[r²SCAN] La2Ni3Pd2Au2 (Fmm2): avg. distance from Au to its 11 NNs = 2.924 Å
[r²SCAN] CuAu3Ag2Zn8 (Pm): avg. distance from Au to its 11 NNs = 2.773 Å, avg. distance from Cu to its 11 NNs = 2.670 Å